Computed values

Within PET-MAD-S 1.6 (machine-learned potential), monoclinic As₄Ba₃In₂ in C2/m is found to have a K0 of 35 GPa.

Within PET-OMat-S+D3(BJ) (machine-learned potential), hexagonal AlRbSi in P6₃/mmc (on the lattice of KAlSi) is found to have a lowest optical phonon frequency at Γ (imaginary shown as negative) of 61.48 cm⁻¹.

trigonal Hg₂Pb₂Se₃Te in P3m1 was studied in N12-SX, where its atomic volume equals 35.8 Å³/atom.

Experiment gives unstrained CdS (wurtzite, zincblende) a static permittivity of 8.9 (300 K). Within DFT-LDA, zinc blende cadmium sulfide (+1.6% uniaxial strain along [111]) (remark: doubtful) is found to have an εs of 9.8.

γ''-NbNi3 in I4/mmm was studied in HISS, where its calculated Eg equals 0.00 eV.

Within DFT-LDA, cubic CoNi₃Si₈ in Pm3̄m is found to have an atomic volume of 12.6 Å³/atom.

orthorhombic Fe₂HfMn₂P₄Zr in C222 was studied in AM05, where its DOS within ~0.4 eV of EF equals 0.644 states/eV per atom and its excess enthalpy over a mechanical mixture of I4̄m2 ZrMnFeP₂ and I4̄m2 HfMnFeP₂ equals 0.689 meV/atom.

Within HISS, rhombohedral As₃Ga₅PSb in R3m (+2.25% uniaxial strain along [11-20]) is found to have a calculated minimum direct band gap of 0.772 eV, a strain energy of 4.855 meV/atom and a tension-positive uniaxial stress of 2.930 GPa.